Palladium on the tin site (Pd(Sn)) in stannite-type Cu2HgSnSe4 (1 in 5) was studied in optB88-vdW, where its calculated energy gap between occupied and unoccupied states equals 0.000 eV. Antimony on the silicon site (Sb(Si)) (6-fold site) in Zr2Ni12Si7 in #147 (1 in 14) was studied in HSE06, where its near-Fermi-level density of states (DOS, window half-width ≈ 0.4 eV) equals 0.359 states/eV per atom. Ca4N2ClI in R-3m was studied in PBEsol, where its average volume per atom equals 20 Å3/atom. TaCoNi in I4mm was studied in PBEsol, where its lattice parameter a equals 3.102 Å, its unit-cell parameter c equals 7.894 Å, its ρ_calc equals 13.06 g/cm^3, its average nearest-neighbor distance equals 2.549 Å and its minimum atomic pair distance r_min equals 2.541 Å. La6As3BiSb2 in #12 was studied in PBEsol, where its mean interatomic distance between bismuth and its 6 nearest neighbouring atoms equals 3.171 Å and its mean interatomic distance between antimony and its 6 nearest neighbouring atoms equals 3.146 Å. Within WC, La2FeAlO6 in I4/m (remark: not the ground state) is found to have a magnetization M of 0.5 μB per atom. Within r²SCAN, the GdPt2In (10-10) surface in #194 (3.9 Å film) (remark: doubtful: it includes the strain energy of another functional's geometry) is found to have a surface formation energy of 1.7 J/m2. the In3Sb2 (10-10) surface in #164 (17.0 Å film) was studied in HSE06 (remark: doubtful: it includes the strain energy of another functional's geometry), where its surface formation energy equals 0.3 J/m2.